Computed values

Calculations on Co₃Ni₄ (space group No. 139) with DFT (r2SCAN) yield an electrons per atom (filled shells, Co 3d) of 7.7, a band centre from the Fermi level (filled shells, Co 3d) of -3.01 eV, an electrons per atom (filled shells, Ni 3d) of 8.8 and a band centre from the Fermi level (filled shells, Ni 3d) of -2.36 eV.